Simulation summary

## In2Ga2Se3Te (Pm), sheet, 2 layers
PBEsol+D3(BJ) results
remark: doubtful
ionization potential: 5.1 eV